At the DFT-HSE06 level, P on Si's site with added H near the interface of pseudomorphic Si0.5Ge0.5 on Si(001) (3.4 Å into the Si from interface 1) (remark: one site in one model; the passivant doesn't stay bonded at the defect; its depth differs with its charge; not checked against measurements) shows a binding energy (positive if bound) relative to interstitial H 6.8 Å into the Si (Fermi level at the VBM of Si0.5Ge0.5) of 0.05 eV, a binding energy (positive if bound) relative to interstitial H 6.8 Å into the Si (Fermi level at mid-gap of Si0.5Ge0.5) of 0.58 eV and a binding energy (positive if bound) relative to interstitial H 6.8 Å into the Si (Fermi level at the CBM of Si0.5Ge0.5) of 0.58 eV.